Simulation summary

Calculations on C substituting for O together with added H near the amorphous SiO₂/amorphous InGaZnO₄ interface (structural model 2) (a-SiO₂ side of interface 1, d = 1.7 Å) with r2SCAN (remark: one site in one model; the passivant doesn't stay bonded at the defect; includes a wider rearrangement of the stack; not checked against measurements) yield a binding energy (positive if bound) relative to interstitial H 5.0 Å into the amorphous SiO2 (Fermi level at the VBM of amorphous InGaZnO4) of 0.30 eV.